| Compound | Space group | Case | Theory | Result |
|---|---|---|---|---|
| lithium zirconium nitride Li4Zr9N12 | C2/m, monoclinic | - | r²SCAN | ρ_calc 5.74 g/cm³; energy relative to competing phases 59 meV/atom; energy of cohesion 6.26 eV per atom; DOS(EF) 0.18 per eV per atom |
| Al7BeMgLi3Sb4Te8 | P1, triclinic | - | r2SCAN+rVV10 | ρ_calc 4.17 g/cm³; energy relative to competing phases 27 meV/atom |
| AlSr3O4F | I4/mcm, tetragonal | - | r²SCAN | net magnetic moment μ 0.00 μ_B/atom |
| In5O6HCl4 | P2_1/m, monoclinic | start: HSE06 | G0W0@HSE06 with spin-orbit coupling | calculated E_gap 3.00 eV |
| rubidium hafnium zirconium nitride RbHf5Zr2N8 | P-6m2, hexagonal | - | r²SCAN | surface area fraction of the dominant form on the equilibrium crystal shape 65 %; particle elongation (Gibbs–Wulff construction) 1; formation energy of a 5-nanometer particle -1.647 eV per atom |
| alpha-VAgO3 | C2/c, monoclinic | - | r2SCAN+rVV10 | E_form -1.86 eV per atom |
| lithium nickel vanadium oxide LiNiVO4 | P4_122, tetragonal | - | r2SCAN+rVV10 | net magnetic moment μ 0.00 μ_B/atom |
| As7P | R3m, rhombohedral | (0001)-oriented surface | r2SCAN+D4 | specific surface energy 0.20 J/m² |
| intermetallic Cs4RbTh10Ga24 | Pmm2, orthorhombic | - | r2SCAN+rVV10 | E_form -0.59 eV per atom |
| BaTi6Ta3C6O6 | C2/m | - | r²SCAN | shear modulus G 84 GPa; Young's modulus 214 GPa |
| ruthenium gallium arsenide Ru4Ga3As3 | C222, orthorhombic | - | r2SCAN+rVV10 | V/N 15.2 Å³/atom |
| AlZn7Cu16NdGe7S32 | Cm, monoclinic | - | B3LYP | E_form -0.67 eV per atom |
| mercury beryllium telluride HgBe3Te4 | P6_3mc, hexagonal | - | r²SCAN | V/N 25.5 Å³/atom |
| rubidium vanadium nitride RbVN2 | C2/c, monoclinic | - | r2SCAN+rVV10 | V/N 18.0 Å³/atom |
| sodium vanadium oxide Na3VO4 | Pnma, orthorhombic | (210)-oriented surface | r²SCAN | ionization potential 5.05 eV |
| Ta10B10Sb | Cmmm, orthorhombic | - | r2SCAN+rVV10 | E_form -0.74 eV per atom |